the reaction Mo((CH3)3CN)2(N(CH3)2)(NH3)* → Mo((CH3)3CN)2(NH3)* + N(CH3)2* on Mo/N-terminated β-Mo2N(001) was studied in harmonic transition-state theory on r²SCAN+rVV10//rev-vdW-DF2 (remark: the same calculation in rev-vdW-DF2 missed its lab check on barriers; the program warned about an electronic state; the barrier may be too low, as DFT didn't follow the whole path), where its log10(kf/s⁻¹) at 200 °C equals 3.9, its log10(kf/s⁻¹) at 300 °C equals 5.7, its log10(kf/s⁻¹) at 400 °C equals 6.9 and its log₁₀(k_−1/s⁻¹), reverse step, per site with θ = 1 for each reacting adsorbate, T = 300 °C equals 4.2.